Simulation summary

[PBEsol] Hf₂V₂C₃ (I4/mmm): bulk modulus = 223 GPa
[rVV10] PtSnTe3S (P3m1): bulk modulus = 49 GPa